First-principles data

Mg$_{3}$TeS$_{2}$ (space group Cmc2$_{1}$), metal: Mg
functional: r²SCAN
reduction limit against Mg: 0.00 V
capacity for Mg of the first step of reduction: 0 mAh/g
oxidation limit against Mg: 1.05 V
capacity for Mg of the first step of oxidation: 101 mAh/g

wurtzite MgTe, metal: Mg
functional: r²SCAN+rVV10
reduction limit against Mg: 0.00 V
capacity for Mg of the first step of reduction: 0 mAh/g
oxidation limit against Mg: 0.99 V
capacity for Mg of the first step of oxidation: 176 mAh/g